DFT results

A (001)-oriented surface of K$_2$HgCl$_4$·H$_2$O [Pbam] (outermost layer HgO, subsurface 2 Cl, from the bulk band edges) was studied in r²SCAN, where its CBM depth below vacuum equals 4.47 eV.